crystal; space group; system; functional; result
orthorhombic BiFe(SeO3)3 (001); P2_12_12_1; terminated by Se over O, from the bulk band edges; r²SCAN+U; electron affinity 4.08 eV
orthorhombic BaB2Se6; Cmce; F_{Se} defect, 16g site at (0.21, 0.19, 0.59); r²SCAN with HSE06 band edges; "transition level above valence band (+1/0) 0.77 eV; transition level below conduction band (+1/0) 1.94 eV; transition level above valence band (0/-1) 0.84 eV; transition level below conduction band (0/-1) 1.87 eV"
monoclinic AlVO4; C2/m; O_{i} defect; HSE06 hybrid DFT; "transition level above valence band (+2/+1) 1.06 eV; transition level below conduction band (+2/+1) 2.81 eV; transition level above valence band (+1/0) 1.75 eV; transition level below conduction band (+1/0) 2.12 eV; transition level above valence band (0/-2) 2.26 eV; transition level below conduction band (0/-2) 1.61 eV"
monoclinic Zn3Te2Se (010); Cc; terminated by Zn2TeSe over Zn, from the bulk band edges; r²SCAN+rVV10; ionization potential 5.48 eV